First-principles data

zinc-blende GaP, O_P-O_P pair, charge -2; r2SCAN; Bader charge of P (one atom 4.7 Å from the defect's centre) -0.79 e; Bader charge of P (one atom 4.9 Å from the defect's centre) -0.78 e; Bader charge of P (one atom 5.1 Å from the defect's centre) -0.81 e; Bader charge of Ga (one atom 5.1 Å from the defect's centre) 0.78 e; Bader charge of P (one atom 5.2 Å from the defect's centre) -0.81 e; Bader charge of P (one atom 5.7 Å from the defect's centre) -0.81 e